Simulation summary

| formula | symmetry | method | result |
|---|---|---|---|
| CsIn2SbSe2 | #115 | r2SCAN+rVV10 | magnetization M 0.00 μB/atom |
| Al5F30In4Tl | #2 | r2SCAN+rVV10 | volume per atom 12.0 Å^3/atom |
| TaNF2 | Pnma | the study of doping limits (r2SCAN+rVV10, against HSE06's band edges) | p-type doping limit relative to the valence band maximum 2.20 eV; depth of the n-type pinning level below the bottom of the conduction band 0.08 eV |
| FeN2Si | #33 | r²SCAN | formation energy per atom -0.73 eV per atom |
| Ge3Ni11Se2 | #139 | r2SCAN+rVV10 | mass per unit volume 8.42 g/cc; cohesive energy per atom 4.78 eV per atom; Fermi-level density of states 0.32 per eV per atom |
| AlCo5Y8Zr4 | #71 | r²SCAN | compression modulus 68 GPa |
| CdI2Se3 | #2 | r²SCAN | mass per unit volume 4.58 g/cc; cohesive energy per atom 2.17 eV per atom |
| C3Ca2 | #12 | DD-r2SCANH | Eg^dir − Eg (DD-r2SCANH) 0.21 eV |